Calculated properties

formula  system  method  remark  ¹⁷O quadrupolar coupling constant C_Q [MHz]
amorphous InGaZnO4  O atom (bonded to 2 Ga and 1 Zn; 3.30 Å from the defect) at interstitial H (charge -1; as H on metal; nearest metals Zn at 1.6 Å, In at 2.1 Å, Zn at 2.8 Å, In at 3.0 Å and Ga at 3.3 Å)  HSE06 on r²SCAN geometries  such values missed their lab check; a learned potential made the glass; usually not the lowest form at this charge; the sign means little, as η is near 1  -5.16